Calculated properties

Calculations on Br4 Cs1 I2 Na1 Pd1 in I-4m2, tetragonal with rev-vdW-DF2 (remark: doubtful: the cell and its end members may not have kept one structure) yield an energy of mixing from Cs2PdI2Br4 and Na2PdI2Br4 in the I4/mmm structure of 4.207 meV/atom.